{"formula": "BN", "sg": "Fmm2", "xc": "r2SCAN+rVV10", "average Bader volume of B [Å3]": 1.9, "average Bader volume of N [Å3]": 15.9}
{"formula": "BaAl2As2", "sg": "P21/c", "xc": "r2SCAN+rVV10", "average Bader volume of Ba [Å3]": 27.9, "average Bader volume of Al [Å3]": 12.7, "average Bader volume of As [Å3]": 37.8}
{"formula": "LiBaAlF6", "sg": "P21/c", "xc": "DFT-r2SCAN", "average Bader volume of Li [Å3]": 3.0, "average Bader volume of Ba [Å3]": 23.4, "average Bader volume of Al [Å3]": 3.0, "average Bader volume of F [Å3]": 14.3}
{"formula": "Sc2O3", "sg": "Pna21", "xc": "DFT-r2SCAN", "average Bader volume of Sc [Å3]": 8.8, "average Bader volume of O [Å3]": 14.6}
{"formula": "RbAgRuBr6", "sg": "C2", "xc": "r2SCAN+rVV10", "average Bader volume of Rb [Å3]": 29.3, "average Bader volume of Ag [Å3]": 20.3, "average Bader volume of Ru [Å3]": 14.1, "average Bader volume of Br [Å3]": 37.0}
{"formula": "C20H12Cl4N2", "sg": "P21/c", "xc": "r2SCAN+rVV10", "average Bader volume of C [Å3]": 10.0, "average Bader volume of H [Å3]": 6.5, "average Bader volume of N [Å3]": 15.9, "average Bader volume of Cl [Å3]": 30.4}
{"formula": "Mg2Cr2O7", "sg": "C2/m", "xc": "r2SCAN+U", "average Bader volume of Mg [Å3]": 4.8, "average Bader volume of Cr [Å3]": 7.0, "average Bader volume of O [Å3]": 15.0}
{"formula": "Pd6InSn", "sg": "P4/mmm", "xc": "DFT-r2SCAN", "average Bader volume of Pd [Å3]": 16.3, "average Bader volume of In [Å3]": 14.7, "average Bader volume of Sn [Å3]": 15.4}